With PET-MAD-S 1.6 (machine-learned potential), we obtain for a neutral vacancy on the selenium sublattice (VSe) in a sheet of ZrTiSe<sub>2</sub>Te<sub>2</sub> (36-atom cell, from the pure elements) a defect formation energy of 2.02 eV. Calculations on a neutral vacancy on the tellurium sublattice (VTe) (site 1 of 6) in a sheet of BiIn<sub>2</sub>SbTe<sub>6</sub> (20-atom cell, from the pure elements) with LDA (remark: doubtful: it includes the strain energy of another functional's geometry) yield a defect formation energy of 1.26 eV. With HSE06, we obtain for a neutral magnesium-on-ruthenium antisite (MgRu) (4-fold site) in hexagonal MgRu<sub>6</sub>As<sub>4</sub> (P-6m2) (33-atom cell, from the pure elements) (remark: doubtful: it includes the strain energy of another functional's geometry) a defect formation energy of -0.03 eV. Calculations on a neutral tantalum-on-titanium antisite (TaTi) (next to 8 Al and 4 Ti) in monoclinic Ti<sub>4</sub>TaAl<sub>5</sub> (P2/m) (30-atom cell, from the pure elements) with MACE-MPA-0 (machine-learned potential) yield a defect formation energy of 0.28 eV. Calculations on a neutral scandium-on-aluminum antisite (ScAl) in tetragonal Mg<sub>3</sub>Sc<sub>4</sub>Al (P4/mmm) (32-atom cell, from the pure elements) with PBEsol yield a defect formation energy of 1.40 eV. Calculations on a neutral B interstitial in Pt3CuAl6 (P3m1) (40-atom cell, from the pure elements) with r2SCAN-L (remark: doubtful: it includes the strain energy of another functional's geometry) yield a defect formation energy of 2.42 eV. Calculations on a neutral vacancy on the cobalt sublattice (VCo) in tetragonal BaMg<sub>2</sub>LaCo (P4/mmm) (30-atom cell, from the pure elements) with HSE06 (remark: doubtful: it includes the strain energy of another functional's geometry) yield a defect formation energy of -0.66 eV. Calculations on a neutral vacancy on the hafnium sublattice (VHf) (site 1 of 2) in tetragonal Hf<sub>2</sub>Zr<sub>2</sub>TiN<sub>5</sub> (I4mm) (50-atom cell, from the pure elements) with HSE06 (remark: doubtful: it includes the strain energy of another functional's geometry) yield a defect formation energy of 1.73 eV. Calculations on a neutral vacancy on the antimony sublattice (VSb) in cubic Sr<sub>2</sub>AlSbO<sub>6</sub> (Fm-3m) (40-atom cell, from the pure elements) with PBEsol yield a defect formation energy of 12.20 eV. Calculations on a neutral Ni-on-Sb antisite (next to 3 Ni and 1 Sb) in Ni3AuSb8 (R-3) (48-atom cell, from the pure elements) with PBEsol yield a defect formation energy of 2.39 eV. With PBEsol, we obtain for a neutral vacancy on the carbon sublattice (VC) (next to 6 Ti) in trigonal HfTi<sub>2</sub>C<sub>2</sub>N (P3m1) (54-atom cell, from the pure elements) a defect formation energy of 0.94 eV. With LDA, we obtain for a neutral Ga vacancy (next to 1 N) in Ga2AlN2P (P3m1) (24-atom cell, from the pure elements) (remark: doubtful: it includes the strain energy of another functional's geometry) a defect formation energy of 1.28 eV.